Computed values

With r2SCAN, we obtain for neutral interstitial H (Hᵢ) in Sc₃SiS₂ (Immm) (supercell of 30 atoms) a density of states N(E) averaged over approximately EF ± 0.4 eV of 0.318 states/eV per atom. With rVV10, we obtain for neutral Ga on the Pt site (Ga_Pt) in Pt₃GaO₈ (R-3m) (supercell of 24 atoms) a density of states N(E) averaged over approximately EF ± 0.4 eV of 0.698 states/eV per atom. Calculations on a neutral Au-site vacancy (V_Au) in Ti₆PtAu (Pm-3) (supercell of 32 atoms) with PBEsol yield a density of states N(E) averaged over approximately EF ± 0.4 eV of 1.229 states/eV per atom. Calculations on rock-salt yttrium monotelluride (Fm-3m) with r²SCAN+SOC yield a density of states N(E) averaged over approximately EF ± 0.4 eV of 0.541 states/eV per atom. Calculations on a Hf substitutional on Zr (Hf_Zr) in Zr₂Ir₃PtSi₄ (C222) (1 out of 6) with PBEsol yield a density of states N(E) averaged over approximately EF ± 0.4 eV of 0.377 states/eV per atom. With r²SCAN+SOC, we obtain for V₃Ru (Fm-3m) a density of states N(E) averaged over approximately EF ± 0.4 eV of 0.660 states/eV per atom. Calculations on CaPtAs (P-6m2) with r2SCAN yield a density of states N(E) averaged over approximately EF ± 0.4 eV of 0.416 states/eV per atom. Calculations on an Au substitutional on Mg (Au_Mg) in MgRh₄Zn₂In (P4/mmm) (1 out of 4) with PBEsol yield a density of states N(E) averaged over approximately EF ± 0.4 eV of 0.555 states/eV per atom. Calculations on Cd substituting for Pd in TiPt9Pd2 (P4/mmm) (1 in 4) with HSE06 yield a density of states N(E) averaged over approximately EF ± 0.4 eV of 0.730 states/eV per atom. With PBEsol, we obtain for neutral interstitial C (Cᵢ) in HfPt₂Ag (P4/mmm) (supercell of 32 atoms) a density of states N(E) averaged over approximately EF ± 0.4 eV of 0.285 states/eV per atom. With HSE06, we obtain for a Zn substitutional on Pt (Zn_Pt) (next to 4 Pt and 8 Ti) in Ti₅Pt₃ (Cmmm) (1 out of 12) a density of states N(E) averaged over approximately EF ± 0.4 eV of 0.728 states/eV per atom. With PBEsol, we obtain for a Si substitutional on Ge (Si_Ge) in Zr₄Ru₇Ge₆ (Im-3m) (1 out of 12) a density of states N(E) averaged over approximately EF ± 0.4 eV of 0.589 states/eV per atom. Calculations on a neutral C-site vacancy (V_C) in iron carbide (Fe₃C) (P6₃22) (supercell of 24 atoms) with r2SCAN yield a density of states N(E) averaged over approximately EF ± 0.4 eV of 0.699 states/eV per atom, a spin polarization near the Fermi level of -51.31 %, a net μ_spin per cell of 44.29 μB and a largest local spin magnetic moment μ_spin of 2.803 μB. With HISS, we obtain for CaPd₄P₂ (P4₂/mnm) (remark: doubtful: it relaxed to a cell whose proportions differ from the given one's by over 8%) a density of states N(E) averaged over approximately EF ± 0.4 eV of 0.337 states/eV per atom. Calculations on a Sr substitutional on Ba (Sr_Ba) in BaPt₂Zn₂ (I4/mmm) (1 out of 5) with PBEsol yield a density of states N(E) averaged over approximately EF ± 0.4 eV of 0.374 states/eV per atom. With vdW-DF, we obtain for a neutral N-site vacancy (V_N) (site 4 of 4) in Ta₆NbN₇ (Amm2) (supercell of 28 atoms) a density of states N(E) averaged over approximately EF ± 0.4 eV of 0.209 states/eV per atom. With LDA, we obtain for a neutral La-site vacancy (V_La) in LaN₂ (I4/mmm) (supercell of 24 atoms) a density of states N(E) averaged over approximately EF ± 0.4 eV of 0.615 states/eV per atom. Calculations on a Bi substitutional on Se (Bi_Se) (site 3 of 4) in Hf₃TiSe₄Te₄ (P3m1) (1 out of 12) with OFR2 yield a density of states N(E) averaged over approximately EF ± 0.4 eV of 0.367 states/eV per atom. Calculations on Ag₂Sn (C2/m) with r2SCAN yield a density of states N(E) averaged over approximately EF ± 0.4 eV of 0.315 states/eV per atom. Calculations on Ga4NP2Sb (Pmm2) with r2SCAN yield a density of states N(E) averaged over approximately EF ± 0.4 eV of 0.114 states/eV per atom. With optPBE-vdW, we obtain for Mg₆Si₂N (Fm-3m) a density of states N(E) averaged over approximately EF ± 0.4 eV of 0.354 states/eV per atom. Calculations on Ba₃NiRu₂Ir₃As₆ (F222) with PBEsol yield a density of states N(E) averaged over approximately EF ± 0.4 eV of 0.575 states/eV per atom and an energy of mixing ΔE_mix (reference states: BaRuIrAs₂ and BaNiIrAs₂, both in space group I-4m2) of -1.157 meV per atom. Calculations on Mn substituting for Pt (site 1 of 4) in NbPt3 (P21/m) (4.17% Mn) with v2-sregTM yield a density of states N(E) averaged over approximately EF ± 0.4 eV of 0.527 states/eV per atom, a spin polarization near the Fermi level of -8.49 %, a net μ_spin per cell of 3.424 μB and a largest local spin magnetic moment μ_spin of 3.450 μB. Calculations on neutral Ir on the Rh site (Ir_Rh) in FeIrRhPd (P4mm) (supercell of 32 atoms) with SCAN yield a density of states N(E) averaged over approximately EF ± 0.4 eV of 0.933 states/eV per atom, a spin polarization near the Fermi level of -1.74 %, a net μ_spin per cell of 0.131 μB and a largest local spin magnetic moment μ_spin of 3.237 μB.